NiFe, film with its surfaces parallel to the (110) planes, film thickness ~10 Å
functional: DFT-PBE
density of states within about 0.2 eV of the Fermi energy: 0.851 states/eV per atom
maximum local spin moment: 2.885 μ_B